Calculated properties

| crystal | symmetry | method | remark | result |
|---|---|---|---|---|
| PdIrF$_6$ | #148 | r2SCAN | - | ρ$_{calc}$ 6.50 g/cm³; decomposition energy ΔE$_d$ (compound minus competing phases) -71 meV/atom; E$_{coh}$ 3.65 eV atom⁻¹ |
| UAl$_2$C$_2$ | #164 | r2SCAN | - | V/N 12.8 Å^3/atom |
| WMo$_5$BC$_3$ | #38 | r2SCAN | - | ΔH$_f$ -0.12 eV atom⁻¹ |
| TmBiO$_3$ | #148 | HSE06 | 4f levels left out | calculated lowest direct bandgap 4.37 eV |
| Pt$_3$As$_2$P$_4$ | #61 | r2SCAN | - | V/N 16.4 Å^3/atom |
| KMn$_2$Cd$_2$As$_3$ | #160 | HSE06 | - | E$_g$ (HSE06) 0.22 eV |
| VMnFe$_2$ | #225 | PBE | - | magnetization M 1.08 μB per atom |
| Zr$_3$Be$_4$Si$_2$ | #189 | r2SCAN | - | bulk modulus B$_0$ 137 GPa |